Calculated properties

crystal, symmetry, functional, energy of formation [eV/atom], measured
Sc2H, "Pn-3m, #224", PBE, -0.3, -
AgTmH, "P4/mmm, #123", r²SCAN, -0.3, -
ScPd2B, P6222, r²SCAN, -0.7, -
CsNa2Mn3As3, P4/nmm, r²SCAN, -0.6, -
Ba2SrCr2O8, P1, r²SCAN+U, -2.7, -
BaAuSnGe2, I4mm, r²SCAN, -0.5, -
Mg2Y2N3Cl, "R-3m, #166", r²SCAN, -1.7, -
TcK3O2F3, "P4/mmm, #123", r²SCAN, -2.5, -
GaCsF4, "P4/mmm, #123", PBE0, -2.9, -
InCuGeSe4, "I-4, #82", r²SCAN+rVV10, -0.4, -
TaTlCl6, "P-3m1, #164", PBE, -1.3, -
Ni2Cu3S12, "P2/m, #10", r²SCAN+rVV10, -0.2, -
Li4KI5, "I-4, #82", r²SCAN, -1.4, -
TlB2F7, "R-3m, #166", r²SCAN0, -3.0, -
scheelite lutetium lithium fluoride, -, r²SCAN0, -4.1, -
Sc2InCl2F5, P4/mmm, r²SCAN+rVV10, -3.4, -
AgBiC2O6, "R-3, #148", r²SCAN+rVV10, -1.3, -
magnesium wolframate, "Imma, #74", r²SCAN, -2.5, MgWO4 (P2/c): formation enthalpy = -1515.1 kJ/mol (298 K)
OsCrSr2O6, "R-3, #148", r²SCAN+rVV10, -2.5, -
Ag2BaS2, "P-3m1, #164", HSEsol, -1.0, -
Ni2CsSe2, "Cmmm, #65", r²SCAN, -0.6, -
Ni3CeSi2, "Cmmm, #65", r²SCAN, -0.7, -
dipotassium trimolybdate, "Fmm2, #42", r²SCAN, -2.1, -
layered VLiO2, "R-3m, #166", r²SCANh, -2.7, -
Al3Ir2RhZr3, "P-62m, #189", r²SCAN, -1.0, -
potassium scandium double tungstate, "P-3m1, #164", r²SCAN, -2.7, -
Ir2Co3Mn3Zr2, "R-3m, #166", r²SCAN, -0.4, -
ThLa3O5N, "Pm, #6", HSE06, -3.2, -
MoLa2O6, "C2/m, #12", r²SCAN, -3.1, -
LaCmBr6, "R3, #146", r²SCAN+rVV10, -2.1, -
Lu2CoGe2, C2/m, r²SCAN, -0.7, -
TaPdSi, Pnma, r²SCAN, -0.6, -